Simulation summary

Hf$_{4}$Ti$_{2}$SiGe$_{3}$ (Cm) / HSE06 hybrid DFT / formation energy -0.7 eV per atom
YMnSiN, (100) thin film, ≈7-Å-thick layer, indices in the ordered crystal's lattice basis / PBEsol+DMFT / calculated bandgap energy 0.0 eV
Co$_{7}$Ni$_{2}$ (P-31m), neutral Va$_{Ni}$ center, 27-atom simulation cell, Ni-rich chemical potentials / PET-OMat-S (machine-learned potential) / defect formation enthalpy ΔH$_{f}$ 1.7 eV
La$_{3}$Pd (Pnma), (100) surface, 3.6-Å-thick slab / HSE06 hybrid DFT / WF 2.9 eV
GaY₄AsS₂ (P2/m, no. 10) / mTASK / electronic density of states near the Fermi level (within about 0.4 eV) 0.193 states/eV per atom
YCuSi (Pmmm), neutral Va$_{Y}$ center (next to 4 Cu and 8 Si), 24 atoms per supercell, pure elements as reference / PET-OMAD-S (machine-learned potential) / defect formation enthalpy ΔH$_{f}$ 4.6 eV
cubic titanium trialuminide, Re$_{Al}$ center, site fraction 1/24 / PET-OMAD-S (machine-learned potential) / ΔE$_{sub}$ -0.2 eV
HfZrSnS$_{6}$ (R3), 2D sheet, N = 3 layers / HSE12 / electron affinity χ 5.6 eV
Fe$_{4}$Pt (I4/m), Ga$_{Pt}$ center, site fraction 1/5 / r2SCAN+rVV10 (remark: doubtful: it includes the strain energy of another functional's geometry) / ΔE$_{sub}$ 0.4 eV
TaNbC2 (R3m) / HSE12s+SOC / calculated bandgap energy 0.0 eV
PtNi3GeSi3 (R3), Co substituting for Pt, 1 in 4 / r2SCAN+rVV10 / electronic density of states near the Fermi level (within about 0.4 eV) 0.352 states/eV per atom
CaMg$_{4}$Pd$_{2}$ (P4$_{2}$/mnm), (001) surface, 11.0-Å-thick slab / MACE-MPA-0 (machine-learned potential) / surface energy 0.8 J/m2